First-principles data

B3PW91 gives Ga2Al2Te5Se (space group Cm) a calculated VBM–CBM gap of 1.84 eV. DFT-r2SCAN gives Cu2Al2SeSTe2 (space group C2) (+1.5% uniaxial strain along [010]) a cell volume per atom of 23.6 A^3/atom. DFT-PBEsol predicts that Cd2 Hg1 S1 Se2 (space group Cm) has a B$_0$ of 54 GPa. DFT-PBEsol predicts that Cs4AuBr2Cl (space group P2/m) has a VRH shear modulus G of 5.64 GPa, a Young's modulus E in the Hill approximation of 14.67 GPa, an isotropic Poisson ratio (VRH) of 0.300, an isotropic aggregate V$_P$ of 2.148 km/s, a speed of sound (shear waves, polycrystal) of 1.147 km/s and a θ$_D$ from the mean sound velocity of 107.5 K. DFT-r2SCAN gives Co3PtN (space group Pm-3m) (-1% biaxial strain in the (001) plane) a density of states within about 0.2 eV of the Fermi energy of 0.770 states/eV per atom, a spin polarisation in the vicinity of the Fermi level of -80.30 %, a largest local spin magnetic moment μ$_{spin}$ of 1.773 μB, an E(ε) − E(0) of 2.968 meV/atom and an average in-plane stress (σ$_{xx}$ + σ$_{yy}$)/2 (tensile > 0) of -4.459 GPa. DFT-HSE06 gives Au1 Cs1 Mn1 Te2 (space group Cmme) (remark: not the ground state) a calculated density of 5.817 g/cc, a nearest-neighbor distance averaged over all atoms of 2.915 Å, a unit cell dimension a of 6.923 Å, a lattice constant b of 15.31 Å, a lattice parameter c of 6.893 Å and a mean distance d$_{avg}$ of the 4 nearest atoms from the Mn site of 2.803 Å. rMGGAC gives BaLa2HfO6 (space group R3) an average electron effective mass of 0.70 mₑ. rVV10 gives Cd1 Mn1 Sn1 (space group P4/nmm) (remark: not the ground state) a cell volume per atom of 21.4 A^3/atom. HSE06+BSE gives ScAl3N4 (space group Amm2) (-2.4% uniaxial strain along [010]) a 589 nm refractive index with excitonic contributions included of 2.394. DFT-HSE06 predicts that Ga1 Ta1 Ti1 Zn1 (space group I-4m2) has a θ$_D$ from the mean sound velocity of 370.1 K. MACE-MPA-0 (machine-learned potential) gives As1 Ca2 Mg2 P1 Sb2 Sr2 (space group Cm) a speed of sound (shear waves, polycrystal) of 2.490 km/s and a θ$_D$ from the mean sound velocity of 268.6 K. BLYP predicts that NaRhF6 (space group R-3) has a formation energy of -1.99 eV atom⁻¹. rSCAN gives Al3 Bi4 Ga2 P1 (space group R3m) a calculated VBM–CBM gap of 0.00 eV. DFT-HSE06 predicts that HfPd (space group Cmcm) has a wavenumber of the lowest-lying optical phonon at the Brillouin zone centre (negative if imaginary) of 89.38 1/cm. r2SCAN+rVV10 gives Al1 Cu1 Rh2 (space group P4/mmm) (on the lattice of Ni2CuAl) a calculated VBM–CBM gap of 0.00 eV. DFT-r2SCAN predicts that Cs2HfBr5I (space group I4mm) (-1% uniaxial strain along [110]) has a cell volume per atom of 38.4 A^3/atom.